{"compound": "CuO2SeSr2", "space_group": "P4/mmm", "method": "DFT (r2SCAN)", "elastic tensor component C11 [GPa]": 192, "elastic tensor component C12 [GPa]": 64.8, "elastic tensor component C13 [GPa]": 29.8, "elastic tensor component C33 [GPa]": 120, "elastic tensor component C44 [GPa]": 26.5, "elastic tensor component C66 [GPa]": 65.5}
{"compound": "Sr3Co4Ga4", "space_group": "I-43m", "method": "DFT (r2SCAN)", "logarithmic derivative of the magnetic moment with respect to volume": 1.39, "modulus of hydrostatic compression [GPa]": 63.9}